Computed values

short-circuited capacitor of (100)-oriented tetragonal HfO₂ (space group P42/nmc) with (110)-oriented molybdenum electrodes, 8 cation planes thick, clamped to the polar phase's lattice, pseudocubic indices, fourfold axis in the plane along the polar phase's long axis, bcc Mo strained to fit the film, abrupt single-domain model / r²SCAN+rVV10 (remark: not checked against measurements) / relative energy E_rel (reference: same electrode/film/electrode stack with a polar film): 76 meV per formula unit / part of the energy relative to the polar capacitor that comes from the two interfaces and the field: -0.14 J/m²
amorphous GaZnO_x (Ga/Zn = 2/1), O atom (bonded to 1 Ga and 2 Zn; 3.17 Å from the defect) at an O vacancy holding one H (charge -1; as H on metal; the missing O was bonded to 3 Ga; nearest metals Ga at 1.9 Å, Ga at 1.9 Å, Ga at 2.3 Å, Zn at 3.2 Å and Ga at 3.3 Å) / LAK on r²SCAN geometries (remark: such values missed their lab check; a learned potential made the glass; metals trap two of the electrons, and in HSE06 such forms are almost never as stable as charge +1) / ¹⁷O quadrupolar coupling constant C_Q: -3.87 MHz
clean GaN(0001)-2×2 with Ga adatoms, reaction N2H4(g) → N2H3* + H* (dissociative adsorption; N2H3 goes to the Ga rest atom and H to the Ga adatom) at an adatom and the nearest rest atom (bare Ga and bare Ga), 1.05 nm² cell / r²SCAN+rVV10 (remark: not checked against measurements) / E_ads before reaction (negative = bound): -1.91 eV / E_rxn (product vs. separated reactants): -1.39 eV
cobalt disilicide in Fm3̄m, freestanding 0.61 nm thick membrane with (111) surface orientation, made, 6-atomic-layer slab, Si-terminated on both sides, unrelaxed spacing of 0.77 Å to the subsurface Co layer, ordered O adlayer of 8.2 atoms/nm² on the top surface / PBEsol on rescaled r²SCAN geometries (remark: this method missed its lab check on elements' work functions) / electron work function W, mean of the top and bottom sides: 6.09 eV